Calculated properties

When bismuth scandium iridium oxide (Bi8ScIr7O32) (P1) is calculated with r²SCANh, the mass density is 9.75 g/cm3 and the E_hull (compound itself excluded from the hull) is 51 meV atom⁻¹.
When alpha-strontium metasilicate is calculated with r2SCAN (remark: no self-trapped carrier was found), the electron self-trapping energy is 0.00 eV.
When zinc molybdenum rhenium sulfide (ZnMo2Re2S8) (Imm2) is calculated with the Wannier-Mott model (on r²SCAN's masses and permittivity) (remark: by the Wannier-Mott model), the computed binding energy of the exciton associated with the optical gap is 0.06 eV.
We ran r²SCAN+rVV10, against HSE06's band edges on the point defect Cl_i in cesium indium antimonide (Cs2In2Sb3) (P2_1/c) and found that its donor energy level below the bottom of the conduction band is 1.24 eV, its acceptor transition level relative to the valence band maximum is 0.23 eV and its depth of the deepest CTL from the closest band edge is 0.23 eV.
When the (041) face of Fe5Co intermetallic (Cmmm) is calculated with r2SCAN, the electron work function is 4.06 eV.
When Li vacancy in Li6ZnO4 (P42/nmc) is calculated with r²SCAN+rVV10, against HSE06's band edges, the acceptor transition level relative to the valence band maximum is 1.33 eV and the depth of the deepest CTL from the closest band edge is 1.33 eV.
When thulium bismuth oxide (TmBiO3) (R3c) is calculated with a fit to the RPA's screening (on r²SCAN's bands), the range-separation parameter of the model dielectric function is 1.33 Å⁻¹.
We ran r²SCAN+D4 on the (10-13) face of HfSeS (P3m1) and found that its surface formation energy is 0.47 J m⁻².
When the (311) face of zirconium tin oxide (ZrSn2O6) (Pbcn) is calculated with r2SCAN, the ionization energy is 6.96 eV.
We ran r²SCAN+U on magnesium vanadium oxide (Mg2VO4) (I4_1/amd) and found that its V/N is 10.3 Å3/atom.
We ran r2SCAN on interstitial C in Sc3MoN4 (P2/c) and found that its Eb of one added C atom is -3.83 eV, its ΔV on adding one C atom is 14.0 Å3 and its M_tot(host cell + one C atom) − M_tot(host cell) is 2 μB.
We ran the study of doping limits (r²SCAN+rVV10, against HSE06's band edges) on half-Heusler TaRuSb and found that its n-type pinning energy below the CBM is -0.19 eV and its p-type doping limit above the VBM is -0.08 eV.
We ran HSE06 on CaTeO4 (Pbcn) and found that its computed min. direct gap is 4.39 eV.
We ran r²SCAN+rVV10 on Sc5PS4 (Immm) and found that its net magnetic moment μ is 0.00 μB per atom.
When the (001) face of scandium manganese rhodium silicide (Sc2Mn3RhSi4) (P-4m2) is calculated with r2SCAN, the surface formation energy is 1.81 J m⁻².
We ran r2SCAN on KMgAsO4 (P2_1) and found that its rigidity modulus is 20 GPa and its elastic modulus (E) is 52 GPa.
We ran r2SCAN on the (10-10) face of zirconium aluminum nitride (Zr5Al3N) (P6_3/mcm) and found that its Ead of H using r²SCAN is -0.891 eV.
When Ta3Os2 (Cmm2) is calculated with r2SCAN, the rigidity modulus is 126 GPa and the elastic modulus (E) is 330 GPa.
When Gd2Mo3O12 (C2/c) is calculated with r²SCAN+U+rVV10, Reuss's bound at 300 K, the r2SCAN+U Reuss bulk modulus BR at 300 K is 76.1 GPa.
We ran r²SCAN+rVV10 on the (100) surface of Ba2LuSbO6 (Fm-3m) (remark: from the mean of two faces 1.5 eV apart) and found that its electron affinity (semilocal DFT) is 0.67 eV and its ionization potential (semilocal DFT) is 5.10 eV.
We ran r2SCAN on the (103) surface of Pd2AgAl (P4/mmm) and found that its electron work function is 4.58 eV.
We ran the study of doping limits (r²SCAN, against HSE06's band edges) on PoO2 (Fm-3m) and found that its n-type pinning energy below the CBM is 0.57 eV and its p-type doping limit above the VBM is 1.60 eV.
When magnesium hafnium iridium boride (Mg2HfIr5B2) (P4/mbm) is calculated with PBEsol, the formation energy per atom is -0.54 eV atom⁻¹.
We ran r2SCAN on Na4TeO5 (P-1) and found that its mass density is 4.10 g/cm3, its E_hull (compound itself excluded from the hull) is -80 meV atom⁻¹ and its cohesive energy is 3.78 eV atom⁻¹.
We ran PBEsol on tantalum niobium carbide (TaNb4C4) (I4/m) and found that its mass density is 9.21 g/cm3, its E_hull (compound itself excluded from the hull) is 41 meV atom⁻¹ and its total DOS at the Fermi energy is 0.35 per eV per atom.
When the (210) face of Ba4GeAs4 (P-43n) is calculated with r2SCAN (remark: may be polar), the surface formation energy is 0.59 J m⁻².
When interstitial N in 4H-SiC (P63mc) is calculated with the study of a defect in DD-RSH-CAM (with r²SCAN's lattice and size correction), the EC − ED (DD-RSH-CAM) is 2.28 eV, the DD-RSH-CAM acceptor transition level of the defect relative to the valence band maximum is 2.31 eV and the depth of the deepest CTL from the closest band edge (DD-RSH-CAM functional) is 1.08 eV.
When FeSi-type OsSi (P213) is calculated with r²SCAN+rVV10, the mass density is 13.57 g/cm3, the E_hull (compound itself excluded from the hull) is -2 meV atom⁻¹ and the cohesive energy is 7.08 eV atom⁻¹. In the lab, OsSi (P213) shows a density of 13.71 g/cm³ (FeSi type).
We ran r²SCAN+rVV10 on yttrium scandium thallium oxide (Y2Sc2Tl2O) (I4/mmm) and found that its net magnetic moment μ is 0.00 μB per atom.
We ran rev-vdW-DF2 on Al2GeS (I-42d) and found that its mass density is 2.97 g/cm3 and its E_hull (compound itself excluded from the hull) is 35 meV atom⁻¹.
When the (10-10) face of manganese iron germanide (Mn2Fe3Ge) (P6_3/mmc) is calculated with r2SCAN, the surface formation energy is 1.73 J m⁻².
We ran r2SCAN on VNi8 intermetallic (I4/mmm) and found that its compression modulus is 226 GPa.